Computed values

We ran r2SCAN on intermetallic Hf4FeNi (I422, no. 97) and found that its states at the Fermi level per eV per atom of its element (Hf 5d) is 0.90, its states at the Fermi level per eV per atom of its element (Fe 3d) is 0.89 and its states at the Fermi level per eV per atom of its element (Ni 3d) is 0.50.
When YSc3Ga2 (Pmc21) is calculated with r2SCAN, the field gradient Vzz (Y) is 2.64 ×10²¹ V/m² and the field gradient's asymmetry (Y) is 0.97.
When intermetallic Sc4Pt2Zn5 (P2/m, no. 10) is calculated with r2SCAN, the unscreened plasma energy of free electrons is 3.71 eV, the least unscreened plasma energy over polarisations is 3.31 eV, the lowest plasmon is 12.58 eV, the plasmonic quality −ε1/ε2 at 633 nm is 0.70, the sunlight absorbed by an opaque piece is 35 % and the daylight through a 10 nm film is 36 %.
When La2Pt4CuGa3 (P-4m2) is calculated with r2SCAN, the mean Bader charge (La) is 1.67 e, the mean Bader charge (Pt) is -1.17 e, the mean Bader charge (Cu) is 0.07 e and the mean Bader charge (Ga) is 0.43 e.
When KCaBiCl6 (P-31c) is calculated with r²SCAN+rVV10, the volume is 31.2 Å³ per atom.
We ran r2SCAN on intermetallic TiTa5Nb4 (C2/m, no. 12) and found that its wavelength (dip in reflectance) is 550 nm and its reflectance (dip in reflectance) is 43 %.
We ran r²SCAN shifted to the HSE06 gap on LiMg4Ru2H13 (lithium magnesium ruthenium hydride) (P63/mmc, no. 194) and found that its refractive index at long wavelengths is 2.07, its electronic permittivity is 4.27, its refractive index at 589 nm is 2.12, its birefringence at long wavelengths is 0.053, its birefringence at 589 nm is 0.059 and its Abbe number is 31.
We ran r2SCAN on Y3C2 (yttrium carbide) (R-3c, no. 167) and found that its nearest neighbours (Y–C) is 2.49 Å.
We ran r2SCAN on intermetallic Mg8Ni2In (C2/m, no. 12) and found that its states at the Fermi level is 0.36 per eV per atom.
We ran HSE06 on La2Cu2O5 (P42/m) and found that its calculated band gap is 3.11 eV.
When Na2TmWO4(PO4) (Ibca, no. 73) is calculated with r2SCAN, the field gradient Vzz (P) is 1.50 ×10²¹ V/m² and the field gradient's asymmetry (P) is 0.19.
We ran r2SCAN on intermetallic Sc5Co2PdIn2 (P4/mbm, no. 127) and found that its largest spin moment within a sphere is 0.75 μB, its mean spin splitting in the top 1 eV of filled states is 0.038 eV and its mean spin splitting in the bottom 1 eV of empty states is 0.026 eV.
When TlScCr2O8 (thallium scandium chromium oxide) (P-3m1, no. 164) is calculated with HSE06, the calculated band gap is 3.70 eV.
We ran r²SCAN+U shifted to the HSE06 gap on Ba2Nd2Fe4O11 (Cmmm) and found that its refractive index at long wavelengths is 2.20, its electronic permittivity is 4.83, its refractive index at 589 nm is 2.28, its birefringence at long wavelengths is 0.023, its birefringence at 589 nm is 0.027 and its Abbe number is 18.
When BaSr2Al2P4 (barium strontium aluminum phosphide) (C2/m, no. 12) is calculated with r²SCAN+rVV10, the electrons per atom (filled shells, Ba 5p) is 6.0, the band centre from the valence band top (filled shells, Ba 5p) is -13.14 eV, the electrons per atom (filled shells, Al 3p) is 1.9, the electrons per atom (filled shells, P 3p) is 4.5 and the band centre from the valence band top (filled shells, P 3p) is -2.29 eV.
When Ba2Au3Sn4Ge (P-4m2) is calculated with r2SCAN, the colour CIELAB (L*) is 79, the colour CIELAB (a*) is 0.00, the colour CIELAB (b*) is 2 and the colour CIELAB (C*) is 2.